Simulation summary

rhombohedral Bi$_2$NiPtO$_6$ (#146), at 300 kelvin | r2SCAN+U | frequency below which heat is carried (50%): 40 cm-1 | frequency below which heat is carried (90%): 79 cm-1